Calculated properties

formula	space group	system	method	remark	result
Fr₂Na₃Br₅	C2/m, No. 12	-	r2SCAN	doubtful	harmonic mean of the directional hole effective masses 2.926 m0
Mg4ZnCdO6	Pm	-	r2SCAN	doubtful	harmonic mean of the directional hole effective masses 1.306 m0
HfZr₃S₈	Cm, No. 8	-	r2SCAN+D3(BJ)	-	harmonic mean of the directional hole effective masses 0.826 m0; ΔH_mix relative to ZrS₂ (P63mc) and HfS₂ (P63mc) 0.787 meV per atom
CaMgP₂Se₆	R3, No. 146	isolated sheet, 4 ML	vdW-DF-cx	-	harmonic mean of the directional hole effective masses 0.813 m0
Ba₂SrSi₃O₉	R3̄m, No. 166	-	PBEsol	-	harmonic mean of the directional hole effective masses 1.698 m0; ΔH_mix relative to BaSiO₃ (R3̄m) and SrSiO₃ (R3̄m) 11.77 meV per atom
BaAlSnH	P3m1, No. 156	-	LDA	-	harmonic mean of the directional hole effective masses 0.471 m0
ZnGeO₃ ilmenite	-	-	rMS-RPBEl	-	harmonic mean of the directional hole effective masses 2.114 m0
Mg3Be3NiO8	C2/m	-	PBEsol	-	harmonic mean of the directional hole effective masses 1.308 m0; maximum zone-centre vibrational frequency of the computational cell 717.4 1/cm